DFT results

antiparallel bilayer of HfS2 on H-MoTe2 sliding from AbA BaC to AbA CbA stacking, stacking sequence read from the bottom up, capital letters denote anions, lattice-matched by strain by HSE06-D3(BJ) on r2SCAN+rVV10 geometries (remark: not checked against measurements) => change in the vacuum-to-vacuum electric potential difference, top minus bottom -55.2 mV, switchable vertical polarization in 2D (half the absolute difference in areal dipole density between the two states) 0.244 pC/m